Simulation summary

crystal & method & remark & ΔE$_{ads}$ from the free atom (negative = exothermic) [eV] \\
\hline
lone W adatom on 1.5% biaxially compressed Cu(100) & RPBE & the same calculation in r2SCAN+rVV10 missed its lab check on metal adatoms; functionals disagree on its spin & -2.969 \\
single Mo adatom on the Ru(0001) surface whose outermost layer is one-quarter Pb & r²SCAN+rVV10 & this method missed its lab check on metal adatoms; the adatom is metastable, as it's lower once it enters or rearranges the surface; the program warned about an electronic state; the slab's magnetism may be an artefact; the added element's arrangement is assumed & -4.411 \\